Calculations on a free-standing 2D crystal of CrS2 in R3m, #160 (4L) with HISS (remark: doubtful) yield a hole effective mass (harmonic mean over directions) of 0.507 m_e.

With PBEsol, we obtain for Na3Ca3Sb2Bi in P-62m, #189 a hole effective mass (harmonic mean over directions) of 0.239 m_e.

With LDA, we obtain for Sc2AlNbO7 in Cm, #8 (remark: doubtful) a hole effective mass (harmonic mean over directions) of 3.175 m_e.

Calculations on wurtzite AlN with BLYP yield a hole effective mass (harmonic mean over directions) of 0.718 m_e.

Calculations on Cd2Zn2Hg2S5Te in P1, #1 with LDA yield a hole effective mass (harmonic mean over directions) of 0.196 m_e.

Calculations on InGa2Al3Sb2P4 in P1, #1 with PBEsol yield a hole effective mass (harmonic mean over directions) of 0.287 m_e and an excess enthalpy over a mechanical mixture of R3 InGa2Al3Sb6 and R3 InGa2Al3P6 of 36.42 meV atom⁻¹.

Calculations on a free-standing 2D crystal of InSiTe3 in P-31m, #162 (2L) with GAM yield a hole effective mass (harmonic mean over directions) of 0.335 m_e.

With r²SCAN+D3(BJ), we obtain for In2TeSe in P63mc a hole effective mass (harmonic mean over directions) of 0.182 m_e.

Calculations on CaSnP2O8 in C2/m, #12 with PBEsol yield a hole effective mass (harmonic mean over directions) of 1.968 m_e and a median photon energy hν for optical transitions of 10.80 eV.

Calculations on GaAlS2Se in Cmc21, #36 with HSE06+D3 yield a hole effective mass (harmonic mean over directions) of 0.885 m_e.

Calculations on Cs2SrSn2Se4 in C2/m, #12 with revTPSS (remark: doubtful) yield a hole effective mass (harmonic mean over directions) of 0.590 m_e.

With TASK, we obtain for Na2TaNbO6 in R3 (remark: doubtful) a hole effective mass (harmonic mean over directions) of 4.632 m_e.

With EV93, we obtain for Na4La2TcReN8 in C2 (remark: doubtful) a hole effective mass (harmonic mean over directions) of 2.259 m_e.

Calculations on ScHI2 in R3m, #160 with mBEEF yield a hole effective mass (harmonic mean over directions) of 1.296 m_e.

Calculations on Ga2SSe2 in Cm with LDA yield a hole effective mass (harmonic mean over directions) of 0.798 m_e.

With r²SCAN+rVV10+SOC, we obtain for HfSn3S5Se3 in Pm, #6 (remark: doubtful) a hole effective mass (harmonic mean over directions) of 0.467 m_e.